formula & case & theory & remark & anion vertical electron detachment energy (VEDE) [eV] \\
\hline
gaseous TiF3(NMe2) & name: (dimethylamido)trifluorotitanium & CCSD(T)//ωB97X-D3(BJ) & not checked against measurements; a large triples correction & 1.69 \\